Simulation summary

compound	space group	system	theory	remark	result	experimental value
CdZn3Se3Te	R3m	-	PBEsol	-	average volume per atom 25.1 A^3/atom	-
Li₂AuH₅	#107	-	PBEsol+D3	-	ΔEf -0.16 eV atom⁻¹	-
CdGeAsSb	#9	on the lattice of CdSnAsSb	r2SCAN	-	calculated band gap 0.00 eV	-
LaInF₆	#225	+2% biaxial strain in the (001) plane	vdW-DF3-opt1	without LO-TO splitting	highest Γ-point phonon frequency 552 1/cm	-
HfRuCoAl	F-43m	-	LDA	-	ΔEf -0.72 eV atom⁻¹	-
Ag₂GeMoN₄	#82	on the lattice of Na2GeMoN4	HSE06	without LO-TO splitting	highest Γ-point phonon frequency 970 1/cm	-
Cd₂Sn₂As₂BiSb	#5	at 0.5 GPa	r2SCAN	-	average volume per atom 31.8 A^3/atom	-
PdNiSi₂	#123	-	PBEsol	doubtful: it relaxed to a cell whose proportions differ from the given one's by over 8%	calculated band gap 0.00 eV	-
Cd₅OS₄	#119	-	HSE06	-	calculated band gap 1.76 eV	-
cinnabar CdTe	-	-	HSE06	-	calculated direct gap Eg,dir 1.046 eV	CdTe (F-43m): band gap 1.45 eV (298 K)
NH₄At	#44	-1% biaxial strain in the (001) plane	N12	without LO-TO splitting	highest Γ-point phonon frequency 3369 1/cm	-
Mg₂ZrO₄	#74	-	LDA	-	average volume per atom 11.5 A^3/atom	-
HgSn₂Se₂Te	#156	on the lattice of PbSn2Se2Te	r2SCAN	doubtful: a control may not isolate what it is meant to, or may not be quite as described	average nearest-neighbor distance 2.875 Å; mean Hg-site bond distance (CN = 6) 3.098 Å	-
GeSi₃	#156	+2.4% biaxial strain in the (0001) plane	ωB97X	-	calculated band gap 5.14 eV	-
SnPbZn2SeTe3	Pm	-	LDA	without LO-TO splitting	highest Γ-point phonon frequency 205 1/cm	-
LiSn₂I₅	#5	-1% uniaxial strain along [100]	PBEsol	-	strain energy per atom 0.226 meV atom⁻¹; σ (uniaxial, tension positive) -0.193 GPa	-
YCu₃B₂	#191	-	PET-OMat-S (machine-learned potential)	-	stiffness matrix element C44 73.70 GPa; polycrystalline Poisson's ratio ν (Hill average) 0.278; longitudinal acoustic velocity (polycrystalline average) 5.900 km s⁻¹; transverse elastic wave velocity in the polycrystal 3.271 km s⁻¹; Debye temperature (elastic) 474.5 K	-
ZnSc₄Zr	#123	-	PBEsol	-	D(E) averaged from about 0.2 eV below to about 0.2 eV above EF 1.312 states/eV per atom; VRH shear modulus G 37.30 GPa; polycrystalline Young's modulus (Hill) 94.31 GPa; stiffness matrix element C11 113.1 GPa; stiffness matrix element C12 31.65 GPa; stiffness matrix element C13 54.03 GPa	-
ZnCd₄In₂S₈	#119	-	HSE06	doubtful: it includes the strain energy of another functional's geometry	excess enthalpy over a mechanical mixture of I4̄m2 Zn₅In₂S₈ and I4̄m2 Cd₅In₂S₈ 5.732 meV atom⁻¹	-
TiPd₇	#225	-	optB86b-vdW	-	D(E) averaged from about 0.2 eV below to about 0.2 eV above EF 1.115 states/eV per atom	-
AsP₃	#146	-	LDA	-	average volume per atom 18.8 A^3/atom	-
Ag₃PS₄	#121	-	TM	doubtful	harmonic mean of the directional hole effective masses 0.746 m_e	-
Tl₃SeCl	#12	-	rVV10	-	harmonic mean of the directional hole effective masses 0.434 m_e; VRH shear modulus G 5.41 GPa; polycrystalline Young's modulus (Hill) 15.01 GPa; polycrystalline Poisson's ratio ν (Hill average) 0.388; longitudinal acoustic velocity (polycrystalline average) 2.002 km s⁻¹	-
CaSiTeO₆	#188	-	PBEsol	-	average volume per atom 11.9 A^3/atom	-
Mg₄ZnSe₅	#87	-	r2SCAN+D3(BJ)	-	min. optical phonon freq. at Γ (imag. as negative) 10.61 1/cm; average high-frequency dielectric constant 6.585; isotropically averaged refractive index n(λ → ∞) 2.566	-
YAgIn5	P4/mmm	-	PBEsol+SOC	-	calculated band gap 0.00 eV	-
TiAlC₂	#123	on the lattice of HfAlC2	PBEsol	-	D(E) averaged from about 0.2 eV below to about 0.2 eV above EF 0.552 states/eV per atom; ⟨vF⟩ 4.254 10⁵ m/s	-
NbPdAl	#194	-	SevenNet-0 (machine-learned potential)	-	min. optical phonon freq. at Γ (imag. as negative) 47.64 1/cm	-
MgGa₂HfO₆	#146	-	AM05	doubtful: it includes the strain energy of another functional's geometry	ΔEf -2.48 eV atom⁻¹	-
CaLaIn4	Imm2	-	BEEF-vdW	-	D(E) averaged from about 0.2 eV below to about 0.2 eV above EF 0.588 states/eV per atom	-
AlGaSnI₆	#146	-0.5% uniaxial strain along [1-100]	r2SCAN+D3(BJ)	-	mean ε_trans 0.123 %	-
CaZnOTe	#186	-	PBEsol	-	ΔEf -1.62 eV atom⁻¹	-